DFT results

* diamond cubic Si, Ni(i)–S(Si) pair, charge +1, spin 1/2, about C1 symmetry, nucleus: Si with 1 S at 2.32 Å and 3 Si at 2.34 to 2.37 Å, 4.21 Å from the atom with the most spin: PBEsol on HSE06 geometries (remark: the isotropic part lacks core polarization) isotropic ²⁹Si hyperfine coupling a -6.56 MHz, axial ²⁹Si hyperfine coupling b (A∥ = a + 2b) -5.88 MHz
* AlN, layered hexagonal, buckling suppressed by constraint, Zr dopant on 6.25% and compensating V_cation on 2.08% of cation sites, clamped to the wurtzite phase's (0001) plane at -1% biaxial strain, one quasi-random Al44Zr3N48 cell: HSE06 on r2SCAN+rVV10 geometries (remark: not checked against measurements) highest filled level relative to the wurtzite film's (aligned at the anions) 0.26 eV, lowest empty level relative to the wurtzite film's (aligned at the anions) 0.14 eV
* SiH3CH3* → SiH2CH3* + H* step on a CoSi(100) slab with Co/Si termination and 1.3 iPr-amd per nm² already adsorbed, 1.56 nm² cell, iPr-amd: N,N'-diisopropylacetamidinate: optB88-vdW//rev-vdW-DF2 (remark: the same calculation in rev-vdW-DF2 missed its lab check on clean surfaces' barriers; it may split as it lands) activation barrier from the adsorbed reactant 0.21 eV
* amorphous Ga-Zn oxide (Ga:Zn = 5:1), defect-free, quenched sample 5: LAK ΔSCF on r2SCAN geometries (remark: such values missed their lab check; a learned potential made the glass) change in the mean binding-energy difference O 1s less Ga 2p (relative to crystalline β-Ga2O3) -0.11 eV, change in the mean binding-energy difference O 1s less Zn 2p (relative to crystalline ZnO) 0.04 eV
* clean (110)-oriented molybdenum surface, one impact of a neutral 25 eV Ne atom, incident along the normal, aimed at a point 0.1 Å from the highest Mo atom, on a line that passes 0.10 Å from Mo at the top and 1.47 Å from Mo 2.1 Å below the top, slab at 0 K, depths below the host's highest atom, negative above it: r2SCAN molecular dynamics (remark: one trajectory, not a mean) distance from the projectile to its nearest atom (at 28.7 fs) 2.55 Å, distance from the projectile to its nearest atom (at 34.7 fs) 3.47 Å, distance from the projectile to its nearest atom (at 40.8 fs) 4.13 Å
* surface reaction HCOOH* → HCOO* + H* on the (211) face of rhodium at an initial methylcyclopentadienyl (MeCp) coverage of 1.7 nm⁻², 1.78 nm² cell: rev-vdW-DF2 (remark: the layer has a lower arrangement that the search missed) O-H distance in the transition state (breaking bond) 1.43 Å, magnitude of the transition state's imaginary frequency (rigid slab) 666 cm-1, net Bader charge on the adsorbate in the transition state -0.35 e, zero-point correction to the forward barrier -0.19 eV
* monoclinic ZrO2 (P21/c), C on O's site next to C on O's site, charge +1, spin 1/2, on the O site with 3 Zr at a mean 2.09 Å and the O site with 3 Zr at a mean 2.09 Å, about C1 symmetry, nucleus: Zr with 6 O at 2.04 to 2.29 Å and 1 C at 2.36 Å, 3.27 Å from the atom with the most spin: DD-PBE0 on HSE06 geometries (remark: hardly checked against measurements for such a metal; the orbital term is left out, and may be large; the isotropic part lacks core polarization) axial ⁹¹Zr hyperfine coupling b (A∥ = a + 2b) -4.58 MHz
* wurtzite GaN, P(N)–Ca(Ga) pair, charge 0, spin 1/2, about C3v symmetry: DFT-HSE06 net spin on all the Ca atoms 0.09 electrons, net spin on all the Ga atoms 0.02 electrons, net spin on all the N atoms 0.26 electrons, net spin on all the P atoms 0.63 electrons
* isolated W adatom at the A-type step (square microfacet) of Cu(111): r2SCAN+rVV10 (remark: the adatom is metastable, as it's lower once it enters or rearranges the surface) distance to the nearest Cu atom (at the step's foot) 2.51 Å, Bader charge (at the step's foot) 0.35 e, magnitude of its Hirshfeld spin moment (at the step's foot) 2.84 μB
* WO3 (P21/c), Mn(W): r2SCAN with HSE06 band edges (remark: less sure for a partly filled d or f shell; the host's gap is unsure; this method missed its lab check) transition level above valence band (+1/-2) 1.41 eV, transition level below conduction band (+1/-2) 1.70 eV
* H interstitial near the HfO2–Ge(001) interface, 0.5 Å into the Ge from interface 2, the lower (001) face of Ge against HfO2, bonded to 1 O at charge +1, bonded to 1 O at charge -1, Fermi level at the VBM of Ge, against H2 molecules: DFT-HSE06 (remark: one site in one model; its depth differs with its charge; not checked against measurements) formation energy (charge +1) -1.43 eV
* gas-phase ligand exchange TiH(CH3)Cp2 + SiH4 → TiH2Cp2 + SiH3CH3: r2SCAN-D4//ωB97X-D3(BJ) (remark: not checked against measurements) activation enthalpy at 298 K (from separated reactants, singlet path) 50.6 kJ/mol
* InP (F-43m), primary P recoil, bonded to 4 In, 144-atom cell at 0 K, kicked about 3° off [-1-1-1], 3° from pointing at a bonded neighbour, on a line that passes 0.1 Å from the In atom 2.5 Å ahead, one trajectory after a recoil of 17.2 eV: r2SCAN molecular dynamics (remark: may be off, as a trajectory didn't conserve energy well) distance of the struck atom from its site (at 39.32 fs) 0.54 Å, distance of the struck atom from its site (at 57.67 fs) 1.57 Å, distance of the struck atom from its site (at 87.47 fs) 2.82 Å, distance of the struck atom from its site (at 132.72 fs) 3.00 Å, distance of the struck atom from its site (at 195.33 fs) 3.42 Å, distance of the struck atom from its site (at 289.25 fs) 3.27 Å
* bare (110)-oriented tantalum surface, ordered monolayer of the sulfonic acid C6H6O3S (R-SO3H → RSO3* + ½ H2, R = phenyl), 4.35 molecules per nm², 2 per cell: optB88-vdW on rev-vdW-DF2 geometries (remark: not checked against measurements) reaction energy per molecule (from the uncoated surface and the gas, negative if favourable) -3.14 eV
* amorphous CaMgSi2O6 network, one N2 molecule, at one cell's bottleneck, in a ring of 2 Ca, 1 Mg, 4 Si and 7 O atoms, centred 2.17 Å from the nearest atom of the undisturbed glass, closest contact N to O 2.43 Å, at the transition state: r2SCAN+rVV10 (remark: a learned potential made the glass; bonds of the glass change) harmonic wavenumber of the guest with the glass held still (highest mode) 2430 cm-1, harmonic wavenumber of the guest with the glass held still (2nd highest mode) 330 cm-1, harmonic wavenumber of the guest with the glass held still (3rd highest mode) 280 cm-1, harmonic wavenumber of the guest with the glass held still (4th highest mode) 240 cm-1, harmonic wavenumber of the guest with the glass held still (5th highest mode) 160 cm-1
* diffusion of the pair of substitutional P and a vacancy on Rh sites along the Σ3 (111)[1-10] symmetric tilt grain boundary in CsCl-type RhAl: DFT-PBEsol (remark: not checked against measurements) segregation energy from the same defect in bulk RhAl (negative if bound) -2.30 eV
* BAs (F-43m) with 3.12% of the As atoms replaced by O (1.1×10²¹ cm⁻³), periodic array of neutral dopants, at the undoped r2SCAN lattice, site symmetry mm2, no spin-orbit coupling: DFT-r2SCAN (remark: not checked against measurements; another form is close in energy, and other methods may prefer it) shift of the valence band edge on doping (aligned at the host's cores) -0.101 eV, spectral weight kept by the valence band edge 74 %, share of the valence band edge on O 2.5 %, spin splitting of the valence band edge (minority minus majority) -0.013 eV
* interstitial F at the Σ5 (310)[001] symmetric tilt grain boundary in rock-salt TiN, one solute atom per 0.57 nm²: DFT-r2SCAN (remark: not checked against measurements) segregation energy from an interstitial site in bulk TiN (negative if bound) (most stable site) -5.39 eV
* 6-layer stack of MoS2 in AbA BcB AbA BcB CaC BcB stacking, sites lettered from the bottom, anions in capitals: optB86b-vdW (remark: not checked against measurements) spacing between the facing atomic planes of layers 1 and 2 (from the bottom) 3.037 Å, spacing between the facing atomic planes of layers 2 and 3 (from the bottom) 3.036 Å, spacing between the facing atomic planes of layers 3 and 4 (from the bottom) 3.036 Å, spacing between the facing atomic planes of layers 4 and 5 (from the bottom) 3.035 Å, spacing between the facing atomic planes of layers 5 and 6 (from the bottom) 3.037 Å
* Ta5N6 (P63/mcm), fluorine diffusing interstitially, in the slowest direction, within the (001) plane: RPBE + harmonic transition-state theory on rescaled r2SCAN geometries and vibrations (remark: not checked against measurements; the real crystal is probably full of vacancies, unlike this ideal one; one saddle of the network is mostly a move of host atoms, with an assumed prefactor; most of the impurity would be trapped at vacancies, so a measured diffusivity would be lower) log10 of the diffusivity in m²/s (100 °C) -50.2, log10 of the diffusivity in m²/s (400 °C) -30.9, log10 of the diffusivity in m²/s (800 °C) -21.9, activation energy of diffusion (Arrhenius slope at 400 °C) 3.21 eV, log10 of the diffusion prefactor D0 in m²/s (400 °C) -6.8
* one hydrogen atom introduced into the amorphous W4N structure, mean over cells, most stable site half filled in equilibrium with ideal H2 gas: DFT-r2SCAN (remark: not checked against measurements; a learned potential made the glass) log10 of the gas pressure in bar (25 °C) -0.1, log10 of the gas pressure in bar (100 °C) 1.2, log10 of the gas pressure in bar (400 °C) 3.8
* InSb(110) clean surface, reaction In(CH3)3(g) → In(CH3)2* + CH3* (dissociative adsorption; In(CH3)2 goes to the Sb atom and CH3 to the In atom) at two bonded surface atoms (bare In and bare Sb), 1.80 nm² cell: HSE06-D3(BJ)//r2SCAN+rVV10 (remark: not checked against measurements) adsorption energy before reaction (negative if bound) -0.97 eV, reaction energy (from the separated reactants to the product) -1.59 eV
* a Ga vacancy near the interface of HfO2 on GaN(0001), 4.2 Å into the GaN from interface 2, the N face, (000-1), of GaN against HfO2, at a site bonded to 4 N: TASK (remark: one site in one model; a metastable level in HSE06; the same calculation in HSE06 missed its lab check) transition level above valence band of GaN (0/-1) 0.82 eV
* beta-Ga2O3 (C2/m), S(O)–Be(Ga) pair, charge -1, on the Ga site with 4 O at 1.84 to 1.87 Å and the O site with 3 Ga at 1.84 to 1.94 Å, atom: S with 1 Be at 2.13 Å and 2 Ga at 2.25 to 2.26 Å, part of the defect: r2SCAN ΔSCF (remark: such values missed their lab check, which had only other elements) core-level S 2p binding-energy shift (relative to S on O's site at charge 0) -1.03 eV, initial-state part of the S 2p shift (relative to S on O's site at charge 0) -1.03 eV, final-state (screening) part of the S 2p shift (relative to S on O's site at charge 0) 0.00 eV
* amorphous multicomponent oxide with In, Ga and Zn cations in a mole ratio of 5:1:6, O atom (neighbours Zn at 1.97 Å (which has 4 O), In at 2.20 Å (3 O), In at 2.23 Å (6 O), In at 2.41 Å (6 O); 2.62 Å from the defect) at an O vacancy (charge 0; the missing O was bonded to 1 In and 2 Zn; nearest metals In at 1.3 Å, Zn at 1.7 Å, Zn at 2.7 Å, Zn at 2.8 Å and Zn at 3.2 Å): HSE06 ΔSCF on r2SCAN geometries (remark: not checked against measurements; a learned potential made the glass; includes a lasting rearrangement of the glass) core-level O 1s binding-energy shift (relative to its element's mean in the defect-free film) 0.10 eV
* one sulfur atom introduced into the amorphous TiN structure, mean over cells, no tunneling: r2SCAN + harmonic transition-state theory (remark: not checked against measurements; a site's energy may be too low, if the glass itself settled; a most stable site has a host atom moved to another place, and a lower one may have been missed; an unconverged hop may be higher; one hop may have a higher saddle; mostly host atoms move at a saddle, so the prefactor is poor; for H in metallic glasses such barriers are mostly above the measured ones; a learned potential made the glass; may be off by several orders of magnitude) log10 of the diffusivity in m²/s (25 °C) -90.8, log10 of the diffusivity in m²/s (100 °C) -74.0, log10 of the diffusivity in m²/s (400 °C) -44.1
* amorphous In-Ga-Zn oxide (In:Ga:Zn = 3:2:1), Ga atom (bonded to 5 O; 3.98 Å from the defect) at an O vacancy (charge 0; the missing O was bonded to 1 In and 2 Ga; nearest metals Ga at 1.5 Å, Ga at 1.7 Å, In at 2.7 Å, Ga at 3.3 Å and Zn at 3.6 Å): HSE06 on r2SCAN geometries (remark: such values missed their lab check; a learned potential made the glass) quadrupole coupling C_Q of ⁷¹Ga 19.6 MHz
* W (Im-3m), randomly placed Cu atoms on W sites, 12.0 per 100 lattice sites: DFT-PBEsol shortest distance from Cu to the nearest Cu 2.57 Å, shortest distance from Cu to the nearest W 2.61 Å, shortest distance from W to the nearest W 2.63 Å
* Ru on W's site beside an adatom of H in free-standing monolayer 2H-WSe2: rev-vdW-DF2 (remark: the same atoms are lower as another defect; such values missed their lab check) transition level above valence band (+1/0) 0.60 eV, transition level below conduction band (+1/0) 1.00 eV, transition level relative to the vacuum level (+1/0) -4.72 eV, transition level above valence band (0/-1) 1.30 eV, transition level below conduction band (0/-1) 0.30 eV, transition level relative to the vacuum level (0/-1) -4.01 eV
* h-BN, Vac(B), net spin 1 μB at charge 0 and 2 μB at charge -1: DD-r2SCAN (remark: may be a broken-symmetry spin state; such values missed their lab check) emission width at 0 K (electron capture at charge 0) 0.52 eV, emission width at 0 K (hole capture at charge -1) 0.52 eV
* OH-saturated 4H-SiC(0001), each outermost Si carrying one OH, ordered monolayer of the aminosilane C15H33NSi (O-H* + R-SiMe2(NMe2) → O-SiMe2R* + HNMe2, R = undec-10-enyl), 3.05 molecules per nm², 1 per cell: optB88-vdW on rev-vdW-DF2 geometries (remark: this kind of calculation missed its lab check; on the hexagonally stacked one of this polytype's two terraces; such changes were mostly too negative; the uncoated slab has two close forms, which differ in work function; the reference surface relaxed to a lower form) change in work function on coating (the step in the vacuum level, with no band bending) 0.01 eV
* MoN (Pnma), vacancy-mediated migration of osmium, on Mo's site, paired with a vacancy of Mo, axes b < c < a, rich limits set by the pure elements or spontaneous vacancies, ignoring other compounds: RPBE on r2SCAN geometries (remark: the same calculation in r2SCAN missed its lab check; the perfect host can distort, which makes this less sure; diffusion in real samples may be far faster) activation energy of diffusion with equilibrium vacancies (Mo-rich) 3.05 eV, activation energy of diffusion with equilibrium vacancies (N-rich) 2.62 eV